Calculations on Cl(O) in bixbyite yttrium oxide (charge -1, spin 1, about C1 symmetry, nucleus: Y with 5 O at 2.18 to 2.45 Å and 1 Cl at 2.66 Å, with the most spin) with r²SCAN on HSE06 geometries (remark: hardly checked against measurements for such a metal; the orbital term is left out, and may be large; the isotropic part lacks core polarization) yield an isotropic ⁸⁹Y hyperfine coupling a of -41.9 MHz and an axial ⁸⁹Y hyperfine coupling b (A∥ = a + 2b) of -2.46 MHz. Calculations on Al(Si)–Y(Hf) in HfSiO4 (hafnium silicate) (space group No. 141) (charge -1, spin 1/2, about Cs symmetry, nucleus: Y with 8 O at 2.17 to 2.40 Å, part of the defect, 2.28 Å from the atom with the most spin) with PBEsol on HSE06 geometries (remark: the isotropic part lacks core polarization) yield an isotropic ⁸⁹Y hyperfine coupling a of 3.33 MHz and an axial ⁸⁹Y hyperfine coupling b (A∥ = a + 2b) of 0.10 MHz.